BeCd$_2$Se$_3$ (#9)
functional: r2SCAN
lowest optical phonon at the zone centre (negative if imaginary): 43.09 cm⁻¹
mean electronic relative permittivity: 6.290
long-wavelength refractive index (mean over directions): 2.508

Cd$_3$Hg$_2$SeTe$_4$ (#119)
functional: SG4
lowest optical phonon at the zone centre (negative if imaginary): 22.02 cm⁻¹

Cu$_2$CdSnSeTe$_3$ (#8), uniaxial strain ∥ [010]: +3%, transverse dimensions constant
functional: MACE-MPA-0 (machine-learned potential)
lowest optical phonon at the zone centre (negative if imaginary): 46.88 cm⁻¹

ScInGa$_2$N$_4$ (#156)
functional: PBEsol
lowest optical phonon at the zone centre (negative if imaginary): 76.23 cm⁻¹
mean lattice thermal conductivity at 300 K: 47.02 W/(m K)
lattice thermal conductivity across the c axis at 300 K: 58.17 W/(m K)
lattice thermal conductivity along the c axis at 300 K: 24.71 W/(m K)
mean lattice thermal conductivity at 300 K with a single isotope of each element: 48.83 W/(m K)

Ag$_2$InGaSe$_2$Te$_2$ (#5), biaxially strained by +3% in the (001) plane
functional: HSE06
lowest optical phonon at the zone centre (negative if imaginary): 20.01 cm⁻¹

S (#67)
functional: r²SCAN+D3(BJ)
lowest optical phonon at the zone centre (negative if imaginary): 65.13 cm⁻¹

InB$_4$NAs$_4$ (#160), biaxially strained by +2.4% in the (10$\bar{1}$0) plane
functional: MACE-MPA-0 (machine-learned potential)
lowest optical phonon at the zone centre (negative if imaginary): 46.08 cm⁻¹

Na$_3$SeO$_4$H (#215)
functional: PBEsol
lowest optical phonon at the zone centre (negative if imaginary): 127.4 cm⁻¹
mean electronic relative permittivity: 3.064
long-wavelength refractive index (mean over directions): 1.750
birefringence (extraordinary less ordinary index): 0.000